Simulation summary

AlN(10-10), with one OH on each top Al and one H on each top N, after adsorbing 2.2 HF per nm², A = 0.93 nm² per surface cell
functional: HSE06//r2SCAN+rVV10
remark: a rebuilt layer, which a real surface needn't reach; the starting surface has a lower form
VBM of the upper half of the slab vs. vacuum: -6.67 eV
LUMO level of the upper half of the slab relative to vacuum: -1.00 eV